Computed values

Q: What does DFT (r2SCAN) give for In2Bi (P63/mmc)?
A: The magnetization M is 0.00 μB per atom.

Task: estimate the DFT-PBE result for α-V3S.
Answer: magnetization M 0.00 μB per atom

Q: What does DFT (r2SCAN) give for Mn2Ga3 intermetallic (I4/mmm)?
A: The magnetization M is 0.00 μB per atom.

Task: estimate the DFT (r2SCAN) result for Lu2ScTl3 intermetallic (Cmmm).
Answer: magnetization M 0.00 μB per atom

Q: What does r²SCAN+rVV10 give for CdCl2-type CoCl2?
A: The magnetization M is 0.00 μB per atom.

Task: estimate the DFT (r2SCAN) result for lanthanum zirconium sulfide (LaZr2S4) (P2/m).
Answer: magnetization M 0.00 μB per atom

Task: estimate the r²SCAN+rVV10 result for orthorhombic ZnSnN2 (Pna21).
Answer: magnetization M 0.00 μB per atom

Task: estimate the DFT-PBE result for rubidium sodium cobalt oxide (Rb2NaCoO4) (I-42m).
Answer: magnetization M 0.00 μB per atom